First-principles data

compound	space group	method	result
AlInO$_{3}$	No. 155	DFT-r2SCAN	C$_{44}$ 88.54 GPa; Poisson's ratio (Hill) 0.303; speed of sound (longitudinal, polycrystalline) 7.555 km/s; aggregate shear-wave velocity V$_{S}$ 4.018 km/s; θ$_{D}$ from the mean sound velocity 609.7 K
Ag$_{3}$ClS$_{3}$Te	No. 160	PET-OMat-S+D3(BJ) (machine-learned potential)	C$_{44}$ 3.40 GPa; highest Γ-point phonon frequency of the simulation cell 348.5 1/cm; Poisson's ratio (Hill) 0.417; speed of sound (longitudinal, polycrystalline) 3.200 km/s; aggregate shear-wave velocity V$_{S}$ 1.206 km/s; θ$_{D}$ from the mean sound velocity 140.8 K
Al$_{4}$AuCu	No. 97	PET-OMat-S (machine-learned potential)	C$_{44}$ 14.42 GPa
CaHfS$_{3}$	No. 155	DFT-PBE	C$_{44}$ 33.05 GPa; highest Γ-point phonon frequency of the simulation cell 347.9 1/cm
Cu$_{5}$W	No. 182	MACE-MPA-0 (machine-learned potential)	C$_{44}$ 40.34 GPa; Poisson's ratio (Hill) 0.373; speed of sound (longitudinal, polycrystalline) 4.787 km/s; aggregate shear-wave velocity V$_{S}$ 2.154 km/s; θ$_{D}$ from the mean sound velocity 310.5 K
Co$_{3}$Ru$_{4}$	No. 166	SevenNet-l3i5 (machine-learned potential)	C$_{44}$ 67.52 GPa; Poisson's ratio (Hill) 0.341; speed of sound (longitudinal, polycrystalline) 5.927 km/s; aggregate shear-wave velocity V$_{S}$ 2.913 km/s; θ$_{D}$ from the mean sound velocity 417.3 K
RuRh2CoAl4	P4mm	PET-OMat-S (machine-learned potential)	C$_{44}$ 112.1 GPa; Poisson's ratio (Hill) 0.258; speed of sound (longitudinal, polycrystalline) 6.613 km/s; aggregate shear-wave velocity V$_{S}$ 3.778 km/s; θ$_{D}$ from the mean sound velocity 530.5 K
In3Al2As4Sb	R3m	PET-OMat-S (machine-learned potential)	C$_{44}$ 24.26 GPa